Computed values

optB88-vdW//rev-vdW-DF2 run on reaction cyclo[C(CH2)CCHCHCH]* → cyclo[C(CH)CCHCHCH]* + H* on Si-terminated PtSi(011) (axes b < a < c) precovered with 15.8 Si per nm², 1.58 nm² cell (remark: the same calculation in rev-vdW-DF2 missed its lab check on clean surfaces' barriers; the surface itself rearranges; the layer rearranges into a higher form than its reference, and a lower one may exist; the search may have missed a lower arrangement of the layer) finished: activation barrier relative to the adsorbed reactant = 1.25 eV, transition-state energy relative to that on the clean surface, both referenced to the gas phase = -0.55 eV
rev-vdW-DF2 run on N(CH₃)₂ ligand loss, Al(N(CH₃)₂)2(C5H5)(ads) → Al(N(CH₃)₂)(C5H5)(ads) + N(CH₃)₂(ads), on the Al-terminated NiAl(100) surface (remark: this method missed its lab check; an adsorbate's ring lies on the surface, and has nearly left its metal) finished: activation barrier relative to the adsorbed reactant = 0.84 eV
optB88-vdW//rev-vdW-DF2 run on Mo–Cl bond scission in surface-bound Mo((CH₃)₃CN)2Cl₂, yielding Mo((CH₃)₃CN)2Cl* and Cl*, on a (110) molybdenum surface with 11.4 coadsorbed O atoms per nm², 1.75 nm² cell (remark: the same calculation in rev-vdW-DF2 missed its lab check on clean surfaces' barriers; the layer rearranges into a higher form than its reference, and a lower one may exist; it may split as it lands; the layer has a lower arrangement that the search missed; the barrier may be too high, as the path starts above the reactants' lowest state) finished: activation barrier relative to the adsorbed reactant = 0.71 eV
optB88-vdW//rev-vdW-DF2 run on reaction Rh(EtCp)(cod)* → Rh(cyclo[C(CHCH3)CHCHCHCH])(cod)* + H* on Rh(211) precovered with 7.9 O per nm², 1.78 nm² cell, cod: 1,5-cyclooctadiene (remark: the same calculation in rev-vdW-DF2 missed its lab check on clean surfaces' barriers; the barrier may be too high, as the path starts above the reactants' lowest state; the surface itself rearranges; the layer rearranges into a higher form than its reference, and a lower one may exist) finished: activation barrier relative to the adsorbed reactant = 1.52 eV
rev-vdW-DF2 run on *Hf(NH₃)Cl → *Hf(NH₃) + *Cl on the Hf/N-terminated HfN(100) facet (remark: this method missed its lab check) finished: activation barrier relative to the adsorbed reactant = 0.65 eV
rev-vdW-DF2 run on elementary step CH₃CHNCH₃* → CH₃CNCH₃* + H* on the Al/Cu-terminated θ-CuAl₂(101) surface (remark: this method missed its lab check) finished: activation barrier relative to the adsorbed reactant = 0.89 eV, ETS relative to the gas-phase reactant = -0.47 eV
rev-vdW-DF2 run on the reaction Ru(chd)(CO)3* → Ru(CO)3* + chd* on Ru(0001) precovered with 7.5 CO per nm², 1.59 nm² cell, chd: 1,3-cyclohexadiene (remark: this method missed its lab check on clean surfaces' barriers; the barrier may be too high, as the path starts above the reactants' lowest state; the path may rise further; only an estimate, as no saddle converged) finished: activation barrier relative to the adsorbed reactant = 2.63 eV, ETS relative to the gas-phase reactant = -0.76 eV
r2SCAN+rVV10//rev-vdW-DF2 run on reaction Hf(N(CH3)2)3(Cp)* → Hf(cyclo[CCHCHCHCH])(N(CH3)2)3* + H* on Si-terminated HfSi(210) (axes b < c < a) (remark: the same calculation in rev-vdW-DF2 missed its lab check) finished: activation barrier relative to the adsorbed reactant = 0.78 eV, ETS relative to the gas-phase reactant = -1.02 eV
optB88-vdW//rev-vdW-DF2 run on the reaction Sc(Me-amd)Cp2* → Sc(CH3NC(CH3)NCH2)Cp2* + H* on Al/Sc-terminated Al3Sc(111) precovered with 2.5 CH3CH(CH2)CH3 per nm², 2.03 nm² cell, Me-amd: N,N'-dimethylacetamidinate (remark: the same calculation in rev-vdW-DF2 missed its lab check on clean surfaces' barriers) finished: activation barrier relative to the adsorbed reactant = 1.34 eV, transition-state energy relative to that on the clean surface, both referenced to the gas phase = -0.21 eV
r2SCAN+rVV10//rev-vdW-DF2 run on dissociation of adsorbed TaBr₅ into TaBr₄* and Br* on Si-terminated TaSi₂(101̄2) bearing 6.5 CH₃ per nm², 1.53 nm² cell (remark: the same calculation in rev-vdW-DF2 missed its lab check on clean surfaces' barriers; the surface itself rearranges; the saddle has no imaginary mode on a rigid slab; the layer rearranges into a higher form than its reference, and a lower one may exist; getting through the layer probably has a higher barrier) finished: activation barrier relative to the adsorbed reactant = 0.41 eV
rev-vdW-DF2 run on CHCCHCHC* dissociation into CCHCHC* and CH* on Pt(111) (remark: this method missed its lab check; the saddle has no imaginary mode on a rigid slab) finished: activation barrier relative to the adsorbed reactant = 1.32 eV
r2SCAN+rVV10//rev-vdW-DF2 run on Ru(OH)* → Ru* + OH* step on aluminum/ruthenium-terminated RuAl(110) (remark: the same calculation in rev-vdW-DF2 missed its lab check; the slab's lower magnetic state isn't used) finished: activation barrier relative to the adsorbed reactant = 0.53 eV
r2SCAN+rVV10//rev-vdW-DF2 run on reaction Ir(EtCp)(chd)* → Ir(EtCp)* + chd* on Ir(211) precovered with 1.6 (EtCp) per nm², 1.82 nm² cell, chd: 1,3-cyclohexadiene (remark: the same calculation in rev-vdW-DF2 missed its lab check on clean surfaces' barriers; an adsorbate's ring lies on the surface, and has nearly left its metal) finished: activation barrier relative to the adsorbed reactant = 0.86 eV
r2SCAN+rVV10//rev-vdW-DF2 run on reaction Ni(EtCp)2* → Ni(cyclo[C(CHCH3)CHCHCHCH])(EtCp)* + H* on Ni/Si-terminated NiSi(111) precovered with 3.9 CH3 per nm², 1.54 nm² cell (remark: the same calculation in rev-vdW-DF2 missed its lab check on clean surfaces' barriers) finished: activation barrier relative to the adsorbed reactant = 0.99 eV, transition-state energy relative to that on the clean surface, both referenced to the gas phase = 0.66 eV
r2SCAN+rVV10//rev-vdW-DF2 run on H₂* dissociation to 2 H* on CoAl(110) (Al/Co termination, 7.7 Cl/nm² precoverage), 0.91 nm² cell (remark: the same calculation in rev-vdW-DF2 missed its lab check on clean surfaces' barriers; it may split as it lands; the program warned about an electronic state; the slab's lower magnetic state isn't used) finished: activation barrier relative to the adsorbed reactant = 1.12 eV
r2SCAN+rVV10//rev-vdW-DF2 run on reaction Ni(Me-amd)* → Ni* + Me-amd* on Si-terminated NiSi2(111) precovered with 15.6 Ni per nm², 1.15 nm² cell, Me-amd: N,N'-dimethylacetamidinate (remark: the same calculation in rev-vdW-DF2 missed its lab check on clean surfaces' barriers; the saddle has no imaginary mode on a rigid slab) finished: activation barrier relative to the adsorbed reactant = 0.62 eV, reverse activation barrier from the separately adsorbed products = 0.28 eV
RPBE//rev-vdW-DF2 run on cleavage of CH₃C* into CH₂C* + H* on a D0₂₃ ZrAl₃(110) slab terminated by Al finished: activation barrier relative to the adsorbed reactant = 0.79 eV
RPBE//rev-vdW-DF2 run on the reaction Ti(CH2)(CH3)Cp2* → Ti(CH3)Cp2* + CH2* on Si-terminated TiSi(210) (axes b < c < a) finished: activation barrier relative to the adsorbed reactant = 0.82 eV
r2SCAN+rVV10//rev-vdW-DF2 run on hydrogen transfer to the surface (SiHCl₃* → SiCl₃* + H*) on Si-terminated CoSi₂(111) with an initial Si adatom density of 16.1 nm⁻², 1.12 nm² cell (remark: the same calculation in rev-vdW-DF2 missed its lab check on clean surfaces' barriers) finished: activation barrier relative to the adsorbed reactant = 0.62 eV, ETS relative to the gas-phase reactant = 0.25 eV, transition-state energy relative to that on the clean surface, both referenced to the gas phase = 0.12 eV
r2SCAN+rVV10//rev-vdW-DF2 run on SiI₃(ads) → SiI₂(ads) + I(ads) on tetragonal MoSi₂(110) (Mo/Si termination) (remark: the same calculation in rev-vdW-DF2 missed its lab check) finished: activation barrier relative to the adsorbed reactant = 0.41 eV
optB88-vdW//rev-vdW-DF2 run on the reaction Si3H8* → SiH3SiHSiH3* + H* on Si-terminated tetragonal WSi2(112) precovered with 8.0 Cl per nm², 1.24 nm² cell (remark: the same calculation in rev-vdW-DF2 missed its lab check on clean surfaces' barriers; the surface itself rearranges; the layer rearranges into a lower form than its reference; the layer has a lower arrangement that the search missed; counts from the reactant's rearranged layer; the top may be too high, as its layer is in a higher form than the reactant's; may include a further rebuilding of the surface) finished: activation barrier relative to the adsorbed reactant = 1.65 eV
r2SCAN+rVV10//rev-vdW-DF2 run on the reaction cyclo[CH2CH2CH2CHCH2CH2CHCH]* → cod* + H* on Al/Cu-terminated η2-CuAl(001) (axes b < c < a), cod: 1,5-cyclooctadiene (remark: the same calculation in rev-vdW-DF2 missed its lab check) finished: activation barrier relative to the adsorbed reactant = 1.54 eV
rev-vdW-DF2 run on CH₃CCH₂_ads → CH₃CCH_ads + H_ads on aluminum-terminated Ni₂Al₃(101̄1) (remark: this method missed its lab check) finished: activation barrier relative to the adsorbed reactant = 0.55 eV
rev-vdW-DF2 run on the reaction RhF6* → RhF5* + F* on Al/Rh-terminated RhAl(110) precovered with 15.8 Rh per nm², 1.01 nm² cell (remark: this method missed its lab check on clean surfaces' barriers; the surface itself rearranges; the program warned about an electronic state) finished: activation barrier relative to the adsorbed reactant = 0.30 eV
rev-vdW-DF2 run on reaction SiH3CH3* → CH3* + SiH3* on Ni-terminated δ-Ni2Si(100) (axes b < a < c) precovered with 2.9 CH2CHCH2 per nm², 1.05 nm² cell (remark: this method missed its lab check on clean surfaces' barriers; the layer rearranges into a higher form than its reference, and a lower one may exist; the barrier may be too high, as the path starts above the reactants' lowest state; an earlier saddle may be higher) finished: activation barrier relative to the adsorbed reactant = 1.26 eV, reverse activation barrier from the separately adsorbed products = 0.89 eV
RPBE//rev-vdW-DF2 run on reaction SiH4* → SiH3* + H* on Si-terminated C54-TiSi2(111) precovered with 3.9 (Cp) per nm², 1.82 nm² cell (remark: the layer has a lower arrangement that the search missed; the saddle has no imaginary mode on a rigid slab; the barrier may be too low, as DFT didn't follow the whole path; the reactant is unbound in this method, so this means little) finished: activation barrier relative to the adsorbed reactant = 1.61 eV